Within MEAM (force field), Ni7Al3 [C2/m] is found to have a wavenumber of the lowest-lying optical phonon at the Brillouin zone centre (negative if imaginary) of 106.0 1/cm. Within PET-OMat-S (machine-learned potential), monoclinic Pt₅Ni₄ [C2/m] is found to have a wavenumber of the lowest-lying optical phonon at the Brillouin zone centre (negative if imaginary) of 66.66 1/cm. Within MACE-MPA-0 (machine-learned potential), rhombohedral BaPdGe₂ [R3̄m] is found to have a wavenumber of the lowest-lying optical phonon at the Brillouin zone centre (negative if imaginary) of 82.90 1/cm. Within PET-OMAD-S (machine-learned potential), orthorhombic Nb₁₁Mo [Cmmm] is found to have a wavenumber of the lowest-lying optical phonon at the Brillouin zone centre (negative if imaginary) of 107.1 1/cm. Rh5Ni4 [I4/mmm] was studied in PET-OMat-S (machine-learned potential), where its wavenumber of the lowest-lying optical phonon at the Brillouin zone centre (negative if imaginary) equals 129.7 1/cm. PdAu2Sn4 [C2/m] was studied in MACE-MPA-0 (machine-learned potential), where its wavenumber of the lowest-lying optical phonon at the Brillouin zone centre (negative if imaginary) equals 33.80 1/cm. Hf4NiAl [P4/mcc] was studied in DFT-PBEsol, where its wavenumber of the lowest-lying optical phonon at the Brillouin zone centre (negative if imaginary) equals 65.01 1/cm. Within MACE-MPA-0 (machine-learned potential), Sr2IrZn [R3m] is found to have a wavenumber of the lowest-lying optical phonon at the Brillouin zone centre (negative if imaginary) of 76.02 1/cm.